Compound	Symmetry	System	Method	Remark	Calculated band gap [eV]
Pt$_3$Ta$_4$	P6/mmm, no. 191	-	WC	-	0.00
SiTe$_2$ (silicon ditelluride)	Ibam, no. 72	biaxial ε$_∥$ = +1.5%, (001) plane	SCAN	-	0.53
MoO$_6$TiV$_2$	R3, no. 146	-	HSE06	doubtful	1.29
In4N2PSb	P3m1	-3% biaxial strain in the (0001) plane, other dimensions held	GAM	-	0.00
Cu$_3$Ir	Pmm2, no. 25	-	rMS-RPBEl	-	0.00
Al$_4$As$_7$In$_3$	R3m, no. 160	-	mBEEF	-	1.17
AgCu2PS4	Pmn21	+0.8% biaxial strain in the (001) plane	B3PW91	-	2.75
C$_3$Nb$_4$	R3m, no. 160	-	HSE06	-	0.00
Al$_3$Co$_2$Ni	C2/m, no. 12	-	LDA	-	0.00
Ba$_3$Nb$_2$O$_9$Sr	P-3m1, no. 164	+2% uniaxial strain parallel to [11-20]	DD-RSH-CAM	-	5.64
SnGe2	C2/m	-	PBEsol	-	0.00
Bi$_4$Ga$_4$HgSe	R3m, no. 160	-	MS-B86bl	-	0.00
Sr2AuO2I	R-3m	-	HSE06	-	3.55
Mg2Cd2STe3	Cm	at 1 GPa	HSEsol	-	2.11
SnPtS2Te2	P2/m	-	LDA	doubtful: it relaxed to a cell whose proportions differ from the given one's by over 8%	0.00
Ag$_2$O$_7$P$_2$	C2/m, no. 12	-	HISS	-	0.58